First-principles data

crystal  symmetry  system  functional  result
ε-Ti₂N  -  +1.5% uniaxial deformation along [110]  HSE06  density of states within about 0.2 eV of the Fermi energy 0.351 states/eV per atom; E(ε) − E(0) 3.216 meV per atom; uniaxial stress σ (positive in tension) 5.658 GPa
HfNbFe  Imma  -  LDA  density of states within about 0.2 eV of the Fermi energy 0.855 states/eV per atom
SnSi₂Ge₃  P3m1  under biaxial strain of -0.5% in the (0001) plane  PBEsol  density of states within about 0.2 eV of the Fermi energy 0.100 states/eV per atom; E(ε) − E(0) 0.679 meV per atom; mean in-plane stress (negative in compression) -0.759 GPa
Sn₃Ge₂Si₃  P3m1  P = 1.5 GPa  r2SCAN  density of states within about 0.2 eV of the Fermi energy 0.148 states/eV per atom